Calculated properties

HfO2(-111) (monoclinic, hydroxylated, 2.3 terminal OH nm⁻² + 2.3 bridging OH nm⁻²), C atom (in COS; bonded to O and S, and to O of the surface) of reacted COS (turned into CHO2S (with OH from the slab, on Hf)), surface coverage 0.76 nm⁻²
functional: r²SCAN on r²SCAN+rVV10 geometries
remark: other products may be lower; less sure, as electrons probably drifted into a level that the hole pulls down
Bader charge of C with the core hole (hole charge included): 0.26 e
extra electrons in the adsorbate's Bader volumes with the core hole relative to the ground state (overestimate of charge transfer): 0.84

gaseous SeCl(OMe), name: chloro(methoxo)selenium
functional: binary-encounter-Bethe (BEB) theory on G0W0 levels//ωB97X-D3(BJ)
remark: not checked against measurements
total electron ionization cross section at 10 eV: 0.183 Å²
total electron ionization cross section at 12 eV: 0.638 Å²
total electron ionization cross section at 15 eV: 2.06 Å²
total electron ionization cross section at 20 eV: 4.76 Å²
total electron ionization cross section at 30 eV: 8.59 Å²
total electron ionization cross section at 50 eV: 11.7 Å²